Calculations on Mg2LaPt in Cmcm, #63 with PET-OMAD-S (machine-learned potential) yield a lowest q = 0 optical phonon frequency ν_opt (minus sign if imaginary) of 69.58 cm-1. Calculations on Pb4SnSe2Te3 in Cm, #8 with PBEsol yield a lowest q = 0 optical phonon frequency ν_opt (minus sign if imaginary) of 33.41 cm-1. With PBEsol, we obtain for V7Si in I4/mmm, #139 a lowest q = 0 optical phonon frequency ν_opt (minus sign if imaginary) of 135.2 cm-1. Calculations on Ca2Pd6Sb3 in P-62m with PBEsol yield a lowest q = 0 optical phonon frequency ν_opt (minus sign if imaginary) of 64.29 cm-1.